crystal; symmetry; functional; result
MgMoO4·H2O; P-1, no. 2; r2SCAN; "rms displacement at 298 K (Mg, a) 0.089 Å; rms displacement at 298 K (Mg, b) 0.089 Å; rms displacement at 298 K (Mg, c) 0.087 Å; rms displacement at 298 K (Mo, a) 0.082 Å; rms displacement at 298 K (Mo, b) 0.077 Å; rms displacement at 298 K (Mo, c) 0.079 Å"
La3ZrSb5; P63/mcm; r2SCAN+rVV10; "rms displacement at 298 K (La, c) 0.086 Å; rms displacement at 298 K (La, perpendicular to c) 0.092 Å; rms displacement at 298 K (Zr, c) 0.077 Å; rms displacement at 298 K (Zr, perpendicular to c) 0.080 Å; rms displacement at 298 K (Sb, c) 0.091 Å; rms displacement at 298 K (Sb, perpendicular to c) 0.087 Å"
BaZn(CN2)2; Pbca; r2SCAN; "rms displacement at 298 K (C, a) 0.111 Å; rms displacement at 298 K (C, b) 0.102 Å; rms displacement at 298 K (C, c) 0.100 Å; rms displacement at 298 K (N, a) 0.129 Å; rms displacement at 298 K (N, b) 0.117 Å; rms displacement at 298 K (N, c) 0.112 Å"
Gd3WO9B; P63, no. 173; r2SCAN; "rms displacement at 298 K (O, c) 0.084 Å; rms displacement at 298 K (O, perpendicular to c) 0.085 Å"
Sc5Sn3; P63/mcm; r2SCAN; "rms displacement at 298 K (Sc, c) 0.089 Å; rms displacement at 298 K (Sc, perpendicular to c) 0.086 Å; rms displacement at 298 K (Sn, c) 0.093 Å; rms displacement at 298 K (Sn, perpendicular to c) 0.074 Å"
Y3CuSiS7; P63; r2SCAN; "rms displacement at 298 K (Y, c) 0.092 Å; rms displacement at 298 K (Y, perpendicular to c) 0.084 Å; rms displacement at 298 K (Cu, c) 0.131 Å; rms displacement at 298 K (Cu, perpendicular to c) 0.088 Å; rms displacement at 298 K (Si, c) 0.072 Å; rms displacement at 298 K (Si, perpendicular to c) 0.082 Å"
CrBiTeO6; P-31c, no. 163; r2SCAN+U; "rms displacement at 298 K (O, c) 0.087 Å; rms displacement at 298 K (O, perpendicular to c) 0.079 Å"
GeSbTe3; R-3, no. 148; r2SCAN+rVV10; "rms displacement at 298 K (Ge, c) 0.152 Å; rms displacement at 298 K (Ge, perpendicular to c) 0.121 Å; rms displacement at 298 K (Sb, c) 0.175 Å; rms displacement at 298 K (Sb, perpendicular to c) 0.128 Å; rms displacement at 298 K (Te, c) 0.154 Å; rms displacement at 298 K (Te, perpendicular to c) 0.130 Å"